Computed values

Task: estimate the RPBE result for Zr grain-boundary diffusion in the (11-22)[1-100] symmetric tilt GB of HCP Ru (remark: the same calculation in r2SCAN missed its lab check).
Answer: activation energy including any defect formation (along [1-100]) 3.90 eV, activation energy including any defect formation (along [11-2-3]) 3.41 eV, activation energy in the easiest direction minus the bulk's -1.02 eV and activation energy in the easiest direction minus the bulk's, plus the segregation energy -1.57 eV